Task: estimate the WC result for the (100) Ba3In2Ge2 surface in Immm, #71 (6.7 Å film) (remark: doubtful: it includes the strain energy of another functional's geometry).
Answer: surface energy 0.8 J/m2

Q: What does HSE06 give for the (100) CoSn2 surface in I4/mcm, #140 (12.6 Å film) (remark: doubtful: it includes the strain energy of another functional's geometry)?
A: The surface energy is 0.9 J/m2.

Task: estimate the PET-OMAD-S (machine-learned potential) result for the (11-20) TaMoN2 surface in P-6m2, #187 (7.2 Å film).
Answer: surface energy 2.5 J/m2

Q: What does PBEsol give for the (10-10) TiNb2Mo4Al surface in R-3m, #166 (3.9 Å film)?
A: The surface energy is 2.6 J/m2.